Crystal, Space group, System, Method, Ionization potential [eV]
Cu3In2GaSe6, C2, "(20-1) surface, ending in Se over Cu3In3Se4, from the bulk band edges", HSE06 hybrid DFT, 5.59
strontium calcium iridium oxide (Sr3CaIrO6), "R-3c, no. 167", "(02-21) facet, O (out of SrCaO2) termination above O, Sr, Ir, Sr and O, from the bulk band edges", r2SCAN meta-GGA, 3.40
HgCu2SiS4(110) surface, "Pmn21, no. 31", "HgS termination above CuS, from the bulk band edges", r2SCAN meta-GGA, 4.99
strontium silver gold oxide (Sr2AgAuO4), "C2/m, no. 12", "(110) facet, half a layer of SrAg termination above O, from the bulk band edges", HSE06 hybrid DFT, 3.04